DFT results

- CuSnO2 (#99), 2D slab, layer count 4: PBE+D3 (remark: doubtful) density of states within about 0.2 eV of the Fermi level 0.397 states/eV per atom